Simulation summary

MACE-MPA-0 (machine-learned potential) predicts that Ga2In2TeS3Se2 in P1 has a bulk modulus of 24 GPa.